monoclinic hafnium(IV) oxide, substitutional C on the O site, on O bonded to 4 Hf at 2.20 Å on average, magnetization 1 μB per cell at charge -1 and 0 μB per cell at charge -2 / DD-r2SCAN (remark: one charge is never the lowest (negative U); the host also self-traps holes; such values missed their lab check) / vertical emission energy for radiative hole capture at charge state -2 2.52 eV / Franck-Condon photoionization energy for hole release from charge -1 4.54 eV
β-trisilicon tetranitride, substitutional Sc on the Si site, spin magnetic moments of 1 and 0 μB in charge states 0 and -1, respectively / HISS (remark: such values missed their lab check) / vertical photoluminescence energy for electron capture at charge 0 4.62 eV / vertical optical ionization energy, electron to the conduction band, initial charge state -1 6.49 eV / vertical emission energy for radiative hole capture at charge state -1 0.14 eV / Franck-Condon photoionization energy for hole release from charge 0 2.01 eV
alpha-quartz silicon(IV) oxide, substitutional Mg on the Si site, spin magnetic moments of 1 and 0 μB in charge states +1 and 0, respectively / HSE06 (remark: it has rearranged away from the named sites; the same atoms are lower as another defect; such energies were too low in their lab check) / vertical photoluminescence energy for electron capture at charge +1 4.97 eV / vertical optical ionization energy, electron to the conduction band, initial charge state 0 7.76 eV / vertical emission energy for radiative hole capture at charge state 0 0.06 eV / Franck-Condon photoionization energy for hole release from charge +1 2.85 eV
wurtzite gallium mononitride, substitutional Si on the N site, spin magnetic moments of 0 and 1 μB in charge states +5 and +4, respectively / HSE06 (remark: it has rearranged away from the named sites; one charge is never the lowest (negative U); the same atoms are lower as another defect; an unsure charge correction; such energies were too low in their lab check) / vertical photoluminescence energy for electron capture at charge +5 1.39 eV / vertical optical ionization energy, electron to the conduction band, initial charge state +4 3.18 eV / Franck-Condon photoionization energy for hole release from charge +5 1.82 eV